Calculated properties

According to LAK on r²SCAN geometries, an O atom (bonded to 1 In, 1 Ga and 1 Zn; 3.79 Å from the defect) at an O vacancy (charge 0; the missing O was bonded to 2 In, 1 Ga and 1 Zn; nearest metals Ga at 1.4 Å, Zn at 1.6 Å, In at 2.5 Å, In at 2.9 Å and Ga at 3.1 Å) in amorphous InGaZnO4 of low density (5.53 g/cm³) (remark: such values missed their lab check; a learned potential made the glass) has a quadrupole coupling C_Q of ¹⁷O of 5.55 MHz.